First-principles data

formula	symmetry	case	theory	remark	result
gas-phase dissociative electron attachment e⁻ + SeCl(NEt2) → SeCl⁻ + NEt2	-	-	ωB97M-V//ωB97X-D3(BJ)	not checked against measurements	thermodynamic threshold (T = 0 K) -0.12 eV
ordered Sc$_{0.125}$Al$_{0.875}$N	Cm	bismuth atom occupying a scandium lattice site, alloy with ordered site occupancies	HSE06	-	nearest-neighbor Bi-N distance (charge state +2) 2.05 angstrom; magnitude of the Bi displacement from its lattice site for defect charge +2 0.03 angstrom; nearest-neighbor Bi-N distance (charge state +1) 2.14 angstrom; magnitude of the Bi displacement from its lattice site for defect charge +1 0.07 angstrom; nearest-neighbor Bi-N distance (charge state 0) 2.17 angstrom; magnitude of the Bi displacement from its lattice site for defect charge 0 0.16 angstrom
oxidation of the Si–Ge bond in the SiGe cluster model Si(OH)$_2$F-GeH$_3$ by H$_2$O$_2$ in aqueous solution	-	with 3 extra water molecules treated explicitly, 1 mol L⁻¹ etchant, oxidation via a multistep mechanism	PBE0-D3(BJ)/SMD//B3LYP-D4	this method missed its lab check; in ωB97M-V/SMD it lies below a neighboring minimum, so is no barrier from that side	first transition-state free energy with respect to infinitely separated reactants (silicon–oxygen bond formation and hydrogen transfer, 25 °C) 44.2 kJ mol⁻¹
diamond (carbon)	-	substitutional lithium, M$_{tot}$ = 1 μ_B at q = -2, M$_{tot}$ = 0 μ_B at q = -3	HSE06	an unsure charge correction; such energies were too low in their lab check	vertical luminescence energy for conduction-band electron capture, initial defect charge -2 0.73 eV; vertical electron photoionization energy of the defect in charge state -3 1.18 eV; vertical emission energy for recombination of a valence band hole with the defect in charge state -3 4.11 eV; vertical excitation energy from the VBM to the defect level, initial charge state -2 4.56 eV
gas-phase ligand exchange between Zr(CH$_3$)$_2$Cl$_2$ and Al(CH$_3$)$_3$ to form Zr(CH$_3$)$_3$Cl and Al(CH$_3$)$_2$Cl	-	-	collision-limit rate theory on CCSD(T)//ωB97X-D3(BJ)	not checked against measurements; no saddle was found, and the real rate may be far lower	log10 of an upper bound on the high-pressure-limit rate coefficient in cm³ molecule⁻¹ s⁻¹ at 100 °C -14.2; log10 of an upper bound on the high-pressure-limit rate coefficient in cm³ molecule⁻¹ s⁻¹ at 200 °C -13.0; log10 of an upper bound on the high-pressure-limit rate coefficient in cm³ molecule⁻¹ s⁻¹ at 300 °C -12.2; log10 of an upper bound on the high-pressure-limit rate coefficient in cm³ molecule⁻¹ s⁻¹ at 400 °C -11.7
pristine (110) face of NiAl	-	ordered monolayer of the carboxylic acid C19H38O2 (R-COOH → RCOO* + ½ H2, R = octadecyl), surface density 3.46 molecules per nm², 2 in each cell	BEEF-vdW on rev-vdW-DF2 geometries	not checked against measurements	monolayer formation energy per molecule from the uncoated substrate and the vapor (negative values favorable) -2.62 eV; substrate workfunction (WF) before SAM deposition 4.89 eV
α-cristobalite SiO2(101) with 4.9 single silanols per nm²	-	band of the bend of OH bonded to Al and Si (mixed with the rock of CH3 bonded to Al; the lower in wavenumber of 2 such; one mode per cell) at the reacting site after the step O-SiMe3* + AlMe3 → O-AlMe2* + SiMe4 (earlier: SiMe3(NMe2) binds at O-H and loses NMe2 as HNMe2), 1.6 nm² cell	r²SCAN+rVV10	not checked against measurements; the product may have lower forms; less sure, as it couples to atoms that were held	IR intensity per cell from the dynamic dipole normal to the surface 6.8 km/mol
H$_3$O⁺-assisted Si–O bond scission of SiF$_3$-OH by aqueous H$_3$PO$_4$	-	with 3 extra water molecules treated explicitly, 1 mol L⁻¹ preassembled etchant, via an associative pathway	ωB97M-V/C-PCM//B3LYP-D4	this method missed its lab check; the change with temperature is unreliable	log₁₀(k$_{TST}$/s⁻¹) per bond (80 °C, [preassociated etchant] = 1 M) 0.0; log₁₀(k$_{TST}$/s⁻¹) per bond (160 °C, [preassociated etchant] = 1 M) 0.4
CH$_2$OH* ⟶ HCHO* + H* on the Si-terminated ZrSi$_2$(021) surface (c < a < b)	-	-	harmonic transition-state theory on rev-vdW-DF2	this method missed its lab check on barriers	log10 of the rate constant of the forward reaction in s⁻¹ at 200 °C 6.9; log10 of the rate constant of the forward reaction in s⁻¹ at 300 °C 7.9; log10 of the rate constant of the forward reaction in s⁻¹ at 400 °C 8.7; 300 °C reverse rate constant per site at unit coverages, log10(k/s⁻¹) 3.4
a-In-Ga-O (cation ratio In:Ga = 2:1)	-	In atom (with a share of the trapped electrons; neighbours O at 2.09, 2.11 and 2.25 Å; nearest metal In at 2.89 Å; 1.64 Å from the defect) at an O vacancy (charge 0; the missing O was bonded to 3 In; nearest metals In at 1.6 Å, In at 1.9 Å, In at 2.3 Å, In at 3.3 Å and In at 3.5 Å)	r²SCAN	not checked against measurements; a learned potential made the glass; with the core hole its sign may differ	initial-state In 1s core-level shift (CLS) from the mean In binding energy in the defect-free film 0.26 eV; initial-state ΔBE(In 1s) vs. the same atom without the defect 0.18 eV
surface reaction HCHO_ads → CH$_2$_ads + O_ads on Mo(110) with 10.7 × 10¹⁴ cm⁻² of preadsorbed F	-	surface cell area 1.12 nm²	harmonic transition-state theory on rev-vdW-DF2	this method missed its lab check on clean surfaces' barriers; the layer rearranges into a higher form than its reference, and a lower one may exist; the layer has a lower arrangement that the search missed	log10 of the rate constant of the forward reaction in s⁻¹ at 200 °C 8.6; log10 of the rate constant of the forward reaction in s⁻¹ at 300 °C 9.4; log10 of the rate constant of the forward reaction in s⁻¹ at 400 °C 10.0; 300 °C reverse rate constant per site at unit coverages, log10(k/s⁻¹) -4.0
SiF$_3$N(CH$_3$)$_2$(a) → N(CH$_3$)$_2$(a) + SiF$_3$(a), CoSi$_2$(110), Co/Si termination	-	-	RPBE//rev-vdW-DF2	not checked against measurements	ΔE$_{rxn}$ (species adsorbed separately) -0.58 eV
Rh2 Si1	Pnma	(001) cleavage, structure type: Co$_2$Si, cell edges: b < a < c, plane spacing at cut: 0.80 Å, termination: Rh (both sides)	r²SCAN	r2SCAN probably overstates the clean faces' magnetism	cohesive stress at a rigid separation of 1.05 Å 23.2 GPa; cohesive stress at a rigid separation of 1.4 Å 17.5 GPa; cohesive stress at a rigid separation of 1.9 Å 10.4 GPa; cohesive stress at a rigid separation of 2.6 Å 4.43 GPa; cohesive stress at a rigid separation of 3.6 Å 1.16 GPa
rutile SnO2	P42/mnm	Au on Sn's site, net spin 1 μB at charge 0 and 2 μB at charge -1	HISS + one-dimensional multiphonon theory with HSE06 coupling	the spin is unsure; depends on where the coupling is taken; such values missed their lab check badly, and real capture can be far faster	electron trapping cross-section at 300 K, direct multiphonon mechanism, trap charge 0 before capture 7.1e-16 cm²
P21/c HfO$_2$ co-doped with 6.25% Al on the cation sublattice and 3.12% H on the anion sublattice	-	no applied stress, one SQS realization with cell contents Hf$_{30}$Al$_2$O$_{62}$H$_2$	PBEsol	not checked against measurements	ε$_∞$ (mean) 4.89
the reaction SiH3Cl* → SiH3* + Cl* on Si-terminated tetragonal MoSi2(112) precovered with 6.5 Br per nm²	-	1.24 nm² cell	optB88-vdW//rev-vdW-DF2	the same calculation in rev-vdW-DF2 missed its lab check on clean surfaces' barriers; the surface itself rearranges; the layer rearranges into a higher form than its reference, and a lower one may exist; the layer has a lower arrangement that the search missed; the barrier may be too high, as the path starts above the reactants' lowest state	reverse activation energy relative to the separately adsorbed products 1.99 eV
clean AlN(11-20)	-	reaction Si2H6(g) → SiH3* + SiH3* (dissociative adsorption; SiH3 goes to the N atom and SiH3 to the Al atom) at two bonded surface atoms (bare Al and bare N), 1.07 nm² cell	RPBE//r²SCAN+rVV10	not checked against measurements	initial-state adsorption energy ΔE$_{ads}$ (negative if energetically favourable) -0.56 eV; reaction energy relative to the separated reactants -1.00 eV
Ge dangling bond backed by Ge_2O, with added NH$_2$, in the interface region of GeO$_2$ on a Ge(001) substrate	-	0.8 Å from interface 1 on the Ge side	HSE06	one site in one model; the site was built around H, so may be tight; a lower structure may be missing; the passivant also bonds to other atoms; its depth differs with its charge; not checked against measurements	E$_{pass}$ with N$_2$ and H$_2$ molecules, E$_F$ at midgap of Ge, negative means exothermic -1.73 eV; ΔE$_{pass}$ (from NH$_3$, 1/2 H$_2$ released, E$_F$ at Ge midgap, negative if exothermic) -0.62 eV
(0001)-oriented β-Si$_3$N$_4$ with surface concentrations of 6.0 × 10¹⁴ NH$_2$/cm² and 6.0 × 10¹⁴ NH/cm²	-	W atom (in Cl3H3N2W; bonded to N and 3 Cl, and to N of the surface) of the adsorbed product of the step N-WCl4* + N2H4 → N-WCl3(NHNH2)* + HCl (earlier: WCl5 binds at N-H and loses Cl as HCl), surface concentration Γ = 0.67 nm⁻²	HSE06 ΔSCF on r²SCAN+rVV10 geometries	not checked against measurements; the product may have lower forms; about the mean of a spin-split line; less sure for a transition metal in a compound	W 4f7/2 core-level shift with respect to W bound to 6 F atoms in gaseous WF$_6$ -9.18 eV
amorphous InGaZnO_x (In/Ga/Zn molar ratio 2/1/3)	-	O atom (bonded to 1 In and 3 Zn; 2.94 Å from the defect) at two interstitial H from a split H2 (charge 0; as one H on metal and a hydroxyl; the metals nearest to either H are Zn at 1.7 Å, Zn at 1.8 Å, Zn at 2.2 Å, In at 2.6 Å and In at 2.8 Å)	HSE06 on r²SCAN geometries	such values missed their lab check; a learned potential made the glass	¹⁷O quadrupole coupling constant (C_Q) -1.42 MHz
gaseous Fe(C4H6)(CO)2	-	name: (butadiene)dicarbonyliron	binary-encounter-Bethe (BEB) theory on G0W0 levels//ωB97X-D3(BJ)	not checked against measurements; a ground state's spin is unsure	maximum of the total ionization cross section σ$_{ion}$(E) for electron collisions 20.7 Å²; electron energy at which the ionization cross section peaks 85 eV
cubic yttrium oxide	Ia$\bar{3}$	bismuth atom occupying an yttrium lattice site, Y site with O coordination number 6 and average bond distance 2.28 Å, supercell moment 1 μB for charge -3, 0 μB for charge -4	HSE06	one charge is never the lowest (negative U); it has rearranged away from the named sites; the same atoms are lower as another defect; such barriers missed their lab check, and real ones can be far lower	classical electron trapping barrier from configuration-coordinate potential energy curves, defect charge -3 before capture 0.09 eV; non-radiative electron-capture barrier by Marcus theory, starting from charge state -3 0.08 eV
cubic BN (F-43m) with Sn/(Sn+B) = 1.56% (1.3×10²¹ cm⁻³)	-	periodic neutral impurities, r2SCAN lattice of the undoped host, spin-orbit coupling neglected	LAK on r²SCAN geometries	not checked against measurements	number of conduction-band electrons per donor 1
interstitial N in the subsurface of Si-terminated NiSi$_2$(111)	-	N coverage 5.9 atoms/nm² (3 per cell), most weakly bound atom at its most stable site 2.58–5.16 Å below the surface, the rest staying adsorbed	BEEF-vdW on rescaled rev-vdW-DF2 geometries	the same calculation in rev-vdW-DF2 missed its lab check on pure metals; the layer reconstructs the surface, and other reconstructions may be lower; a whole plane shifted sideways, so it may depend on the slab's size	E$_{rel}$ with respect to N_ads 1.39 eV
dissociation of adsorbed SiCl$_2$ into adsorbed SiCl and Cl on the F-covered, Si-terminated Mo$_3$Si(110) surface (14.8 F nm⁻²)	-	surface cell area 1.35 nm²	harmonic transition-state theory on RPBE//rev-vdW-DF2	the surface itself rearranges; the layer rearranges into a lower form than its reference; the layer has a lower arrangement that the search missed; the barrier may be too high, as the path starts above the reactants' lowest state; counts from the reactant's rearranged layer; the top may be too high, as its layer is in a higher form than the reactant's; may include a further rebuilding of the surface; only an estimate, as no saddle converged	log10 of the rate constant of the forward reaction in s⁻¹ at 200 °C -6.6; log10 of the rate constant of the forward reaction in s⁻¹ at 300 °C -3.4; log10 of the rate constant of the forward reaction in s⁻¹ at 400 °C -1.2
dissociative electron capture by W(PF$_3$)$_4$ in the gas phase giving W(PF$_3$)$_3$ + PF$_3$⁻	-	-	PBE0-D3(BJ)//ωB97X-D3(BJ)	not checked against measurements	thermodynamic threshold (T = 0 K) 2.11 eV
Pd$_2$Si (palladium silicide)	P$\bar{6}$2m	carbon at an interstitial site, lowest-energy site, C coordinated by 2 Si and 3 Pd	r²SCAN	-	lowest of the three local vibrational mode energies of C (host atoms fixed) 46 meV; energy quantum of the second-highest of the three localised carbon vibrations with the host held fixed 46 meV; energy of the highest of the three local vibrational modes of C in a frozen host lattice 87 meV
NiSi (nickel monosilicide)	Pnma	freestanding 3-nm-thick (010)-oriented thin film, 18 layers of atoms, upper face decorated with ordered nitrogen adatoms (3.5 nm⁻²), J ∥ [100], T = 300 K	r²SCAN	not checked against measurements	ballistic conductance per unit width for a Fermi level shift of -0.2 eV 18.5 G₀/nm; ballistic conductance per unit width for a Fermi level shift of -0.1 eV 18.9 G₀/nm; ballistic conductance per unit width for a Fermi level shift of +0.1 eV 21.6 G₀/nm; ballistic conductance per unit width for a Fermi level shift of +0.2 eV 22.4 G₀/nm
tetragonal (P42/nmc) HfO$_2$:Nd with Nd at a cation-site fraction of 6.25% and compensating V_O at an O-site fraction of 1.56%	-	epitaxially strained to the (111) plane of the polar phase at -2% biaxial strain, in its own lowest-energy orientation, single Hf$_{30}$Nd$_2$O$_{63}$ SQS	r²SCAN	the same calculation in r2SCAN+rVV10 missed its lab check; the tetragonal cell is distorted, and is tetragonal only on average	energy difference from the polar Pca2_1 film, E − E$_{film}$(Pca2_1) 14.3 meV per formula unit
SnS-type monolayer of Si$_2$SeTe (Si and Se above, Si and Te below)	-	diagonally polarized form, fully relaxed	LDA	not checked against measurements; rough, as the gap is nearly or fully closed; the gap closes away from the polar form, so it's sensitive to the k-mesh; the gap closes, so it's sensitive to the k-mesh	ΔE vs. the polar structure 15.84 meV per 4-atom cell
gas-phase dissociative electron attachment e⁻ + CoCp(CO)(py) → CoCp(py)⁻ + CO	-	py: pyridine	PBE0-D3(BJ)//ωB97X-D3(BJ)	not checked against measurements; a ground state's spin is unsure	thermodynamic threshold (T = 0 K) 0.59 eV
amorphous InGaZnO_x (In/Ga/Zn molar ratio 5/1/6)	-	In atom (with a share of the trapped electrons; neighbours O at 2.14, 2.15 and 2.20 Å; nearest metal Ga at 2.77 Å; 1.7 Å from the defect) at an O vacancy holding one H (charge -1; as H on metal; the missing O was bonded to 2 In and 1 Ga; nearest metals Ga at 1.6 Å, In at 1.7 Å, In at 2.4 Å, Zn at 3.3 Å and Zn at 3.7 Å)	r²SCAN	not checked against measurements; a learned potential made the glass; it may ionize in a larger cell; metals trap two of the electrons, and in HSE06 such forms are almost never as stable as charge +1; without the cell's charged background, about 0.2 eV higher per unit of positive charge; with the core hole its sign may differ	initial-state In 1s core-level shift (CLS) from the mean In binding energy in the defect-free film 0.25 eV; initial-state ΔBE(In 1s) vs. the same atom without the defect -0.09 eV